Computed values

YSc5AlN7 in Cm, neutral V_N defect (site 1 of 7), 28-atom cell / r2SCAN / mean outward shift of the defect site's first shell of neighbours: 0.079 Å / largest shift of a host atom: 0.090 Å